DFT results

LAK on r2SCAN geometries run on amorphous form of In2O3, In atom (bonded to 5 O; to 6 O without the defect; 2.31 Å from the defect) at an O vacancy (charge +2; the missing O was bonded to 3 In; nearest metals In at 2.3 Å, In at 2.4 Å, In at 3.3 Å, In at 3.4 Å and In at 4.0 Å) (remark: such values missed their lab check, which had only other elements; a learned potential made the glass; includes a lasting rearrangement of the glass; the sign means little, as η is near 1) finished: quadrupole coupling C_Q of ¹¹⁵In = 212 MHz
PBEsol run on a single Ru adatom on Pt(111) under 3% of biaxial compression (remark: not checked against measurements) finished: hopping diffusion barrier in the easiest direction = 0.171 eV
r2SCAN run on layered hexagonal AlN co-doped with 16.7 cat% Mg and 16.7 cat% Ti, held flat, in-plane lattice fixed to that of wurtzite (0001) at +3% biaxial strain, one Al32Mg8Ti8N48 special quasirandom structure (remark: not checked against measurements) finished: energy relative to the wurtzite film = 78.3 meV per formula unit
r2SCAN+rVV10 run on fluorinated wurtzite ZnO(10-10), with 11.9 F per nm², ligand transfer F* + Al(CH3)2(OCH3) → OCH3* + AlF(CH3)2, which hands OCH3 to a top Zn atom (originally bonded to 4 F and 1 O), 1.34 nm² cell (remark: not checked against measurements; other bonds change too; the surface is metastable, as it has a lower form) finished: reaction energy (from the separated reactants to the separated products) = -0.64 eV, reaction energy (from the separated reactants to the adsorbed products, before desorption) = -2.37 eV, desorption energy of the gaseous product = 1.73 eV
r2SCAN run on beta-trisilicon tetranitride, Al_Si-Mg_Si, lowest-energy configuration for each charge state (remark: the pair may not be bound; not checked against measurements) finished: relaxation volume (charge -2, Fermi level at the valence band top) = 14.8 Å³, relaxation volume (charge -2, Fermi level at the conduction band bottom) = 10.1 Å³
HSE06 run on monoclinic ZrO2 [P21/c], F on O's site next to N on O's site, charge +1, spin 1/2, on the O site with 3 Zr at a mean 2.09 Å and the O site with 3 Zr at a mean 2.09 Å, about C1 symmetry (remark: this charge is never the stable one) finished: net spin on all the F atoms = 0.00 electrons, net spin on all the N atoms = 0.85 electrons, net spin on all the O atoms = 0.15 electrons, net spin on all the Zr atoms = -0.01 electrons
r2SCAN+rVV10 run on initially bare AlN(10-10), after adsorbing 4.3 Cl per nm², reaction 1/2 Cl2(g) → Cl(surface), 0.93 nm² cell (remark: not checked against measurements; a rebuilt layer, which a real surface needn't reach) finished: mean reaction energy (from 2.2 per nm² up to this coverage) = -2.14 eV
r2SCAN run on amorphous InZnO_x (In/Zn = 2/1), Zn atom (bonded to 3 O; to 4 O without the defect; 2.50 Å from the defect) at an O vacancy holding two H (charge +2; as one H on metal and a hydroxyl; the missing O was bonded to 2 In and 2 Zn; nearest metals Zn at 2.2 Å, In at 2.2 Å, Zn at 2.3 Å, In at 2.6 Å and In at 2.9 Å) (remark: not checked against measurements; a learned potential made the glass; includes a lasting rearrangement of the glass; without the cell's charged background, about 0.2 eV higher per unit of positive charge; with the core hole its sign may differ) finished: initial-state Zn 1s binding-energy shift (relative to its element's mean in the defect-free film) = 0.58 eV, initial-state Zn 1s binding-energy shift (relative to the same atom without the defect) = 0.45 eV
HSE06 run on extra carbon atom in an interstitial position near the Al2O3/SiC(0001) boundary (4H polytype), a-Al2O3 on 4H-SiC(000-1), C face, interface 2, 4.0 Å into the Al2O3, neighbours 1 Al, 2 O at q = +2, 5 Al at q = -4 (remark: one site in one model) finished: net spin moment (charge state +2) = 0.00 μB, length of the C atom's shortest bond, to O (charge state +2) = 1.273 Å, intrinsic atomic orbital (IAO) charge of the C atom (charge state +2) = 0.26 e
PBEsol on HSE06 geometries run on monoclinic HfO2 [P21/c], In on Hf's site next to Nb on Hf's site, charge +1, spin 1/2, about C1 symmetry, nucleus: In with 7 O at 2.09 to 2.34 Å, part of the defect, 2.21 Å from the atom with the most spin finished: quadrupole coupling eQVzz/h of ¹¹⁵In = 98.5 MHz, net spin on the atom (in its Voronoi cell) = -0.003 electrons
rev-vdW-DF2 run on SiH3 adsorbed on Ni-terminated δ-Ni2Si(100) (axes b < a < c) precovered with 5.7 CO per nm², cell cross-section 1.05 nm^2 (remark: the layer rearranges into a higher form than its reference, and a lower one may exist) finished: shortest bond from adsorbate Si to surface Ni = 2.29 Å, shortest bond from adsorbate H to surface Ni = 1.62 Å, longest Si-H bond length within the adsorbate = 1.67 Å
HSE06-D3(BJ)//r2SCAN+rVV10 run on a-Al2O3 surface at a coverage of 7.2 F nm⁻², etch step *AlF + *O + HF(g) + HF(g) → *AlF-F + *O-H + HF(g) (HF splitting its H-F bond over AlF and O, with a second HF as the proton's relay), at a site with one Al, initially bonded to F at 1.78 Å and to O at 1.80, 1.88, 1.88 and 1.88 Å, 1.11 nm² cell (remark: not checked against measurements; a better way to the gas may need less; one patch of a glass that a learned potential made; one site of one small amorphous model; the surface is metastable, as it has a lower form) finished: desorption energy of the gaseous product = 0.82 eV
HSE06 on r2SCAN geometries run on amorphous InGaZnO4, O atom (bonded to 2 In, 1 Ga and 1 Zn; 2.57 Å from the defect) at an O vacancy with one H 2.7 Å away (charge -1; as H on metal; the missing O was bonded to 1 In and 2 Zn; the metals nearest to the vacant site are Zn at 1.2 Å, Zn at 1.8 Å, In at 2.3 Å, Ga at 2.9 Å and Ga at 2.9 Å) (remark: such values missed their lab check; a learned potential made the glass; metals trap two of the electrons, and in HSE06 such forms are almost never as stable as charge +1) finished: quadrupole coupling C_Q of ¹⁷O = -2.47 MHz
HISS run on gallium mononitride, O_N-V_Ga, net spin moment: 1 μB for charge -1, 0 μB for charge -2 (remark: such barriers missed their lab check, and real ones can be far lower) finished: classical capture barrier from the configuration-coordinate curves (electron capture at charge -1) = 0.34 eV, Marcus capture barrier (electron capture at charge -1) = 0.38 eV, Marcus capture barrier (hole capture at charge -2) = 0.82 eV
r2SCAN+rVV10 run on SiO2(101) surface in the α-cristobalite phase with a silanol number of 4.9 OH/nm² (single silanols), etch step (*O)ZrF3 + H2O(g) → *OH + ZrF3(OH)(g) (H2O breaking the last Zr-O back bond; once the site has reacted with 2 HF; Zr in place of the reacting Si atom; the site also has a dative bond to *OH), supercell cross-section 1.63 nm² finished: calculated gap of the thin slab with its surface states (before the step) = 6.35 eV, calculated gap of the thin slab with its surface states (after the step, with any gaseous product gone) = 6.47 eV
HSE06 run on 4H-SiC [P63mc], Mg on Si's site next to vanadium (V, which isn't a vacancy) on Si's site, 4H polytype, charge +1, spin 1, on the hexagonal site of Si and the quasi-cubic site of Si, about Cs symmetry, nucleus: Si with 4 C at 1.84 to 1.88 Å, 1.84 Å from the atom with the most spin, mean of 2 alike (remark: the isotropic part lacks core polarization) finished: principal ²⁹Si hyperfine value (smallest in size) = 13.8 MHz, principal ²⁹Si hyperfine value (middle in size) = 14.0 MHz, principal ²⁹Si hyperfine value (largest in size) = 14.6 MHz